Compound & Space group & Case & Method & Remark & Result \\
\hline
hexagonal Ca-La-Pt-In compound CaLaPt4In2 & P-6m2, no. 187 & Ag substitutional on Pt (Ag_Pt) (next to 3 Ca, 3 In, 1 La and 4 Pt), 1 of 16 replaced & DFT (r2SCAN) & - & density of states within about 0.4 eV of the Fermi level 0.427 states/eV per atom \\
monoclinic LaBrI2 & P21/m, no. 11 & neutral Li at an interstitial site (Li_i), supercell size: 32 atoms, reference: pure elements & DFT (r2SCAN) & - & defect formation energy -0.1 eV \\
monoclinic Ag-Zn-Ga compound Ag5Zn2Ga4 & C2/m, no. 12 & - & DFT (r2SCAN) & - & density of states within about 0.4 eV of the Fermi level 0.272 states/eV per atom \\
orthorhombic Mo-Ru-Ni compound MoRu4Ni3 & Pmm2, no. 25 & - & hybrid DFT (HSE06) & - & density of states within about 0.4 eV of the Fermi level 0.724 states/eV per atom \\
BaSr3O4 & Pm-3m & S substituting for O (next to 6 Sr), 1 in 16 & BEEF-vdW & - & calculated widest gap near the Fermi level 2.737 eV; calculated gap between filled and empty levels 2.737 eV \\
monoclinic Ca-Cu-In compound CaCu4In8 & C2/m, no. 12 & neutral In vacancy (V_In) (site 2 of 4), supercell size: 26 atoms, reference: pure elements & DFT-PBEsol & - & defect formation energy 0.4 eV \\
Ni7B3 & P63mc & neutral B-on-Ni antisite (site 2 of 3), 40-atom cell & DFT (r2SCAN) & - & mean outward shift of the defect site's first shell of neighbours -0.592 Å; largest shift of a host atom 1.108 Å \\
monoclinic CoTeBr & Cm, no. 8 & neutral Te vacancy (V_Te), supercell size: 36 atoms & DFT (r2SCAN) & doubtful & net spin moment of the cell 4 μB; largest spin moment on one atom 1.689 μB \\